Formula	Space group	System	Theory	Result	measured
ordered In$_{1.5}$Al$_{0.5}$O$_3$	R3	-	DFT-r2SCAN	lowest optical phonon at the zone centre (negative if imaginary) 138.3 cm⁻¹	-
Mo$_2$Ag$_2$Cu	I4mm	+2.4% uniaxial strain along [001], other dimensions held	MACE-MPA-0 (machine-learned potential)	lowest optical phonon at the zone centre (negative if imaginary) 65.30 cm⁻¹	-
SrTiO3	R-3	+1.5% biaxial strain in the (10-10) plane	DFT-r2SCAN	lowest optical phonon at the zone centre (negative if imaginary) 128.7 cm⁻¹; mean electronic relative permittivity 4.267; long-wavelength refractive index (mean over directions) 2.066	unstrained SrTiO3 (Pm-3m): refractive index 2.49 (average index, visible); unstrained SrTiO3 (perovskite, Pm-3m): electronic permittivity 5.2
silver trifluoride	P6$_3$22	-	DFT-PBEsol	lowest optical phonon at the zone centre (negative if imaginary) 109.6 cm⁻¹	-
TaPt$_6$Al	P4/mmm	-	DFT-PBEsol	lowest optical phonon at the zone centre (negative if imaginary) 87.84 cm⁻¹	-
Cu$_3$PtGa$_4$	P4/mmm	-	DFT-PBEsol	lowest optical phonon at the zone centre (negative if imaginary) 19.62 cm⁻¹	-
BaSi$_6$N$_8$O	Imm2	at 9 GPa	DFT-r2SCAN	lowest optical phonon at the zone centre (negative if imaginary) 80.60 cm⁻¹; mean electronic relative permittivity 3.975; long-wavelength refractive index (mean over directions) 1.994	-
Rb$_5$AuO$_2$Te	P4/mmm	on the lattice of Rb5AgO2Te	HISS	lowest optical phonon at the zone centre (negative if imaginary) 45.00 cm⁻¹	-
PbSi3CGe3	Amm2	-	HISS	lowest optical phonon at the zone centre (negative if imaginary) 55.70 cm⁻¹	-
C40 CrSi2	P6222	-3% biaxial strain in the (0001) plane	PET-MAD-S 1.6 (machine-learned potential)	lowest optical phonon at the zone centre (negative if imaginary) 217.2 cm⁻¹	-
Ba$_2$Bi$_3$	Immm	-1% biaxial strain in the (001) plane	MACE-MPA-0 (machine-learned potential)	lowest optical phonon at the zone centre (negative if imaginary) 39.08 cm⁻¹	-
ScAg$_3$As$_2$O$_8$	C2/m	at 6 GPa	DFT-HSE06	lowest optical phonon at the zone centre (negative if imaginary) -34.93 cm⁻¹	-
ScZrW$_4$	F-43m	-2.25% biaxial strain in the (111) plane	DFT-HSE06	lowest optical phonon at the zone centre (negative if imaginary) 138.7 cm⁻¹	-
Ca$_2$RhCuGa	Imm2	-	DFT-r2SCAN	lowest optical phonon at the zone centre (negative if imaginary) 103.7 cm⁻¹	-
Al$_5$PBi$_2$Sb$_2$	Imm2	-	PET-OMat-S (machine-learned potential)	lowest optical phonon at the zone centre (negative if imaginary) 39.94 cm⁻¹	-
Li$_2$RaGeSe$_4$	I-42m	+1.6% biaxial strain in the (001) plane, other dimensions held	DFT-PBEsol	lowest optical phonon at the zone centre (negative if imaginary) 53.37 cm⁻¹	-
As$_3$O$_4$I	P4/mmm	-	MACE-MPA-0 (machine-learned potential)	lowest optical phonon at the zone centre (negative if imaginary) -159.6 cm⁻¹	-
Sc$_2$SnN$_3$	Immm	-	DFT-HSE06	lowest optical phonon at the zone centre (negative if imaginary) 63.34 cm⁻¹	-
Mg$_4$IrPtIn$_2$	P-6m2	-	PET-OMat-S (machine-learned potential)	lowest optical phonon at the zone centre (negative if imaginary) 52.75 cm⁻¹	-
ordered LaRuGe$_{0.5}$Si$_{0.5}$	P4mm	at 8 GPa	DFT-r2SCAN	lowest optical phonon at the zone centre (negative if imaginary) 102.5 cm⁻¹	-
In$_4$Pd$_4$BiSb$_3$	P-43m	-	MACE-MPA-0 (machine-learned potential)	lowest optical phonon at the zone centre (negative if imaginary) 52.14 cm⁻¹	-
BaCaPBr	R-3m	-	DFT-PBEsol	lowest optical phonon at the zone centre (negative if imaginary) 46.56 cm⁻¹; mean electronic relative permittivity 5.247; mean lattice thermal conductivity at 300 K 0.862 W/(m K); lattice thermal conductivity across the c axis at 300 K 0.954 W/(m K); lattice thermal conductivity along the c axis at 300 K 0.679 W/(m K); mean lattice thermal conductivity at 300 K with a single isotope of each element 0.865 W/(m K)	-
ordered In$_{0.25}$Ga$_{0.75}$Sb$_{0.5}$As$_{0.5}$	R3m	-	DFT-PBEsol	lowest optical phonon at the zone centre (negative if imaginary) 34.62 cm⁻¹; mean lattice thermal conductivity at 300 K 13.20 W/(m K); lattice thermal conductivity across the c axis at 300 K 14.34 W/(m K); mean lattice thermal conductivity at 300 K with a single isotope of each element 13.35 W/(m K)	-
InGaB2As4	Amm2	-	DFT-HSE06	lowest optical phonon at the zone centre (negative if imaginary) 53.23 cm⁻¹	-
Sr$_2$PdLiN	P4/mmm	-	DFT-PBEsol	lowest optical phonon at the zone centre (negative if imaginary) 49.81 cm⁻¹	-
LaNbO4	I41/a	-	DFT-r2SCAN	lowest optical phonon at the zone centre (negative if imaginary) 87.70 cm⁻¹; mean electronic relative permittivity 4.328; long-wavelength refractive index (mean over directions) 2.080; birefringence (extraordinary less ordinary index) -0.049	LaNbO4 (C2/c): refractive index 2.105 (at 589 nm, middle principal value)
ordered W$_{0.5}$Mo$_{0.5}$S$_2$	Amm2	-	r2SCAN+D3(BJ)	lowest optical phonon at the zone centre (negative if imaginary) 150.7 cm⁻¹	-
orthorhombic nickel monosilicide	Pnma	+2% uniaxial strain along [100]	SevenNet-l3i5 (machine-learned potential)	lowest optical phonon at the zone centre (negative if imaginary) 130.5 cm⁻¹	-
ZrNbGa$_2$Sb$_2$	P4mm	-	DFT-PBEsol	lowest optical phonon at the zone centre (negative if imaginary) 82.16 cm⁻¹	-
ZrAuZn$_4$	P6/mmm	+0.8% biaxial strain in the (11-20) plane	DFT-PBEsol	lowest optical phonon at the zone centre (negative if imaginary) 66.21 cm⁻¹	-
CdAl$_2$SeTe$_3$	P1	-	DFT-PBEsol	lowest optical phonon at the zone centre (negative if imaginary) 51.68 cm⁻¹; mean electronic relative permittivity 7.988; long-wavelength refractive index (mean over directions) 2.826	-
CaAu$_2$GeS$_2$Se$_2$	C2	-	DFT-PBEsol	lowest optical phonon at the zone centre (negative if imaginary) 25.07 cm⁻¹	-